First-principles data

| Compound | Case | Theory | Remark | 0 K bond dissociation energy [eV] |
|---|---|---|---|---|
| bond scission in a free Si(SiCl3)Cl2 molecule to form SiCl2 and SiCl3 | - | r2SCAN-D4//ωB97X-D3(BJ) | not checked against measurements | 1.66 |
| the gas-phase dissociation Sn(O2CH)2 → Sn(O2CH) + O2CH | - | ωB97M-V//ωB97X-D3(BJ) | not checked against measurements | 4.31 |
| unimolecular decomposition of PClBr2(g) to PBr2(g) and Cl(g) | - | CCSD(T)//ωB97X-D3(BJ) | not checked against measurements | 3.15 |
| gas-phase dissociation Rh(hfac)(CO)2 → Rh(hfac)(CO) + CO | hfac: hexafluoroacetylacetonato | PBE0-D3(BJ)//ωB97X-D3(BJ) | not checked against measurements | 2.32 |
| bond scission in a free CoCl(CO)3 molecule to form CoCl(CO)2 and CO | - | B2GP-PLYP-D3(BJ)//ωB97X-D3(BJ) | not checked against measurements; a ground state's spin is unsure | 1.09 |
| gas-phase dissociation (CH2SiCl2)2 → C2H4Cl3Si2 (SMILES Cl[Si]1C[Si](Cl)(Cl)C1) + Cl | parent molecule: 1,1,3,3-tetrachloro-1,3-disilacyclobutane | ωB97M-V//ωB97X-D3(BJ) | not checked against measurements | 4.81 |
| bond scission in a free TaCl3(NH2) molecule to form TaCl3 and NH2 | - | PBE0-D3(BJ)//ωB97X-D3(BJ) | not checked against measurements; a ground state's spin is unsure | 4.08 |
| gas-phase dissociation SnMeF → SnMe + F | - | B2GP-PLYP-D3(BJ)//ωB97X-D3(BJ) | not checked against measurements | 5.06 |
| the gas-phase dissociation Nb(O)H3 → Nb(O)H2 + H | - | PBE0-D3(BJ)//ωB97X-D3(BJ) | not checked against measurements | 2.79 |
| the gas-phase dissociation ZrClBr → ZrBr + Cl | - | ωB97M-V//ωB97X-D3(BJ) | not checked against measurements; a ground state's spin is unsure | 5.35 |
| the gas-phase dissociation BHMe2 → BHMe + CH3 | - | r2SCAN-D4//ωB97X-D3(BJ) | not checked against measurements | 4.14 |
| gas-phase dissociation tBuF → CH3CFCH3 + CH3 | parent molecule: tert-butyl fluoride | ωB97M-V//ωB97X-D3(BJ) | not checked against measurements | 3.83 |